Simulation summary

[GGA-PBEsol] HfZr3WC5 (R3m, No. 160), [11-20] axis strained uniaxially by +3%: density of states N(E) averaged over approximately E_F ± 0.2 eV = 0.235 states/eV per atom, ΔE vs. the undeformed cell = 14.00 meV/atom, σ (uniaxial, tension positive) = 12.27 GPa